Simulation summary

formula, space group, system, method, cleavage energy Ecl [J m-2]
HfSSe, "P3m1, No. 156", "freestanding sheet, 2 layers thick", PBE+D3(BJ), 0.43
ordered Hf₀.₅Zr₀.₅NCl, "R3m, No. 160", "freestanding sheet, 2 layers thick", SevenNet-l3i5+D3(BJ) (machine-learned potential), 0.32